(10-10)-oriented hexagonal Ba1 In1 Rh2 surface [P6₃/mmc, no. 194], 8.0-Å-thick slab / BEEF-vdW / work function Φ: 3.37 eV
orthorhombic Mg3 O4 V1 [Cmmm, no. 65], Cr substituting for vanadium, 1 of 4 replaced / r2SCAN / M_tot per cell: 1 μ_B / maximum spin magnetic moment on a single atom: 3.301 μ_B